First-principles data

initially bare hexagonal La2O3(0001), after adsorbing 7.5 HBr per nm², 1.20 nm² cell by r2SCAN+rVV10 (remark: a rebuilt layer, which a real surface needn't reach) -> mean Bader charge per added bromine atom bonded to 3 La -0.73 e, d(Br-La), mean for added Br bonded to 3 La 3.171 Å
H-covered Nb(110) at a coverage of 9.8 H atoms/nm², starting from the clean surface, periodic surface cell, 0.92 nm² in area by r2SCAN+rVV10 -> mean Bader charge per added hydrogen atom bonded to 3 Nb -0.60 e, d(H-Nb), mean for added H bonded to 3 Nb 2.029 Å
initially bare Ir(100), after adsorbing 20.4 O per nm², 1.18 nm² cell by r2SCAN+rVV10 (remark: a rebuilt layer, which a real surface needn't reach; r2SCAN+rVV10's magnetism here may be an artefact; this coverage is unstable against its neighbours, or a lower structure was missed) -> mean Bader charge per added oxygen atom bonded to 2 Ir -0.76 e, d(O-Ir), mean for added O bonded to 2 Ir 1.909 Å
Ge(100)-(2×1) passivated with one Cl per dimer atom, in which 1.6 Cl/nm² have been swapped for F, periodic surface cell, 1.28 nm² in area by r2SCAN+rVV10 -> mean Bader charge per added fluorine atom bonded to 1 Ge -0.70 e, d(F-Ge), mean for added F bonded to 1 Ge 1.738 Å